First-principles data

thallium tantalum tungsten oxide TlTaWO6 (Ima2, No. 46)
functional: r2SCAN shifted to the HSE06 gap
refractive index at long wavelengths: 2.15
electronic permittivity: 4.64
refractive index at 589 nm: 2.23
birefringence at long wavelengths: 0.071
birefringence at 589 nm: 0.086
Abbe number: 21

strontium platinum phosphide Sr2PtP3 (Fmmm, No. 69)
functional: HSE06
computed band gap with spin-orbit coupling: 0.00 eV